Computed values

## hafnon (hafnium(IV) silicate), Si-Si pair (Si_Hf–Si_Hf), charge +1, spin 1/2, about C1 symmetry, nucleus: Si with 4 O at 1.60 to 1.71 Å, part of the defect, 7.07 Å from the atom with the most spin
HSE results
remark: the isotropic part lacks core polarization
principal ²⁹Si hyperfine value (smallest in size): 0.01 MHz
principal ²⁹Si hyperfine value (middle in size): 0.06 MHz
principal ²⁹Si hyperfine value (largest in size): -0.07 MHz

## wurtzite cadmium(II) sulfide (P63mc), Mn in an interstitial position (Mn_i)
r2SCAN+rVV10 with HSE06 band edges results
remark: a lower state may be missing
zero phonon line (hole capture at charge +1): 1.96 eV
relaxation energy (hole capture at charge +1): 0.61 eV
mean phonon energy (hole capture at charge +1): 14 meV
lower bound on the Huang Rhys factor (hole capture at charge +1): 42.4
classical barrier to nonradiative capture (hole capture at charge +1): 0.75 eV
emission width at 300 K (hole capture at charge +1): 0.42 eV